A Mn substitutional on As in alpha-As2Te3 (Wyckoff letter i, multiplicity 4, bonded to 6 Te, mean bond length 2.88 Å) was studied in r2SCAN+rVV10, where its nearest-neighbor Mn-Te distance (charge state +1) equals 2.65 Å, its Δr(Mn) from the lattice site, q = +1 equals 0.10 Å, its nearest-neighbor Mn-Te distance (charge state 0) equals 2.67 Å, its Δr(Mn) from the lattice site, q = 0 equals 0.13 Å, its nearest-neighbor Mn-Te distance (charge state -1) equals 2.81 Å and its Δr(Mn) from the lattice site, q = -1 equals 0.07 Å.